InAl₂B₂As₅ (R3m), under +3.38% shear between [112̄0] and [0001] / PBEsol / total energy per atom referenced to zero strain: 2.548 meV/atom / shear component of the stress tensor: 1.202 GPa
CuGaSn (F4̄3m) / SevenNet-l3i5 (machine-learned potential) / polycrystalline P-wave velocity: 3.381 km/s / transverse acoustic velocity v_T in polycrystalline form: 1.313 km/s / θ_D^el: 163.6 K